First-principles data

Compound & Space group & System & Theory & Remark & Result \\
\hline
PbBrI & R-3m & neutral Br interstitial, 24-atom cell & rVV10 & - & total spin moment m$_s$ of the cell 0.995 Bohr magnetons; maximum spin magnetic moment on a single atom 0.323 Bohr magnetons \\
B3 beryllium sulphide & - & Sb$_{Be}$ defect, 1 in 16 & TPSS & doubtful: the moment doesn't fit the electron count, so bands are partly filled on this k-mesh & total spin moment m$_s$ of the cell 0.778 Bohr magnetons; maximum spin magnetic moment on a single atom 0.148 Bohr magnetons \\
MgZnSn3O8 & Cm & neutral Sn vacancy (site 2 of 2), 26-atom cell & DFT (r2SCAN) & - & total spin moment m$_s$ of the cell 4 Bohr magnetons; maximum spin magnetic moment on a single atom 0.821 Bohr magnetons \\
alpha-tungstic oxide & P4/ncc, no. 130 & Ru$_{W}$ defect, 1 in 8 & AK13 & doubtful: the moment doesn't fit the electron count, so bands are partly filled on this k-mesh & total spin moment m$_s$ of the cell 1.778 Bohr magnetons; maximum spin magnetic moment on a single atom 1.031 Bohr magnetons \\
ordered InP$_{0.75}$Sb$_{0.25}$ & R3m, no. 160 & V$_{Sb}^{0}$ defect, 32-atom cell & DFT (r2SCAN) & doubtful & total spin moment m$_s$ of the cell 0.481 Bohr magnetons; maximum spin magnetic moment on a single atom 0.045 Bohr magnetons \\
AlBaBO$_3$F$_2$ & P-62c, no. 190 & Hg$_{Al}$ defect, 1 in 6 & DFT (PBEsol) & - & total spin moment m$_s$ of the cell 1 Bohr magnetons; maximum spin magnetic moment on a single atom 0.123 Bohr magnetons \\
Ni3V2O8 & Cmce & Zr substituting for V, 1 in 4 & MS1 & - & total spin moment m$_s$ of the cell 11 Bohr magnetons; maximum spin magnetic moment on a single atom 1.644 Bohr magnetons \\
macedonite (lead titanium oxide) & - & As$_{O}$ defect (1-fold site), 1 in 18 & Hartree-Fock & doubtful: the cell isn't fully relaxed & total spin moment m$_s$ of the cell 1 Bohr magnetons; maximum spin magnetic moment on a single atom 0.458 Bohr magnetons \\
B1 gallium(III) nitride & - & Eu$_{Ga}$ defect, 1 in 27 & DFT (r2SCAN) & - & total spin moment m$_s$ of the cell 6 Bohr magnetons; maximum spin magnetic moment on a single atom 6.125 Bohr magnetons \\
tetragonal zircon bismuth orthovanadate & - & W$_{V}$ defect, 25% W & mTASK & - & total spin moment m$_s$ of the cell 1 Bohr magnetons; maximum spin magnetic moment on a single atom 0.557 Bohr magnetons \\
HfHg$_3$S$_2$Cl$_6$ & P2$_1$/c, no. 14 & Te$_{Cl}$ defect (site 2 of 3), 1 in 24 & DFT (PBEsol) & - & total spin moment m$_s$ of the cell 1 Bohr magnetons; maximum spin magnetic moment on a single atom 0.390 Bohr magnetons \\
CrCaP$_2$O$_7$ & P-1, no. 2 & V$_{O}^{0}$ defect (site 1 of 7), 44-atom cell & DFT (LDA) & not the ground state & total spin moment m$_s$ of the cell 16 Bohr magnetons; maximum spin magnetic moment on a single atom 4.031 Bohr magnetons \\
hexagonal moly disilicide & - & Gd$_{Mo}$ defect, 1 in 9 & PBEsol+SOC & doubtful & total spin moment m$_s$ of the cell 7.083 Bohr magnetons; maximum spin magnetic moment on a single atom 6.737 Bohr magnetons; magnitude of the largest atomic orbital magnetic moment 0.003 Bohr magnetons \\
Cd$_3$Mg$_3$Se$_4$Te$_2$ & P1, no. 1 & V$_{Mg}^{0}$ defect (site 1 of 3), 24-atom cell & hybrid DFT (HSE06) & doubtful & total spin moment m$_s$ of the cell 2 Bohr magnetons \\
FeSr$_2$O$_3$F & I4mm, no. 107 & Ru$_{Fe}$ defect, 1 in 4 & DFT (PBEsol) & - & total spin moment m$_s$ of the cell 4 Bohr magnetons; maximum spin magnetic moment on a single atom 3.341 Bohr magnetons \\
tetragonal copper(II) chromite & I4$_1$/amd, no. 141 & Ni$_{Cu}$ defect, 1 in 4 & optPBE-vdW & doubtful & total spin moment m$_s$ of the cell 19 Bohr magnetons; maximum spin magnetic moment on a single atom 2.636 Bohr magnetons \\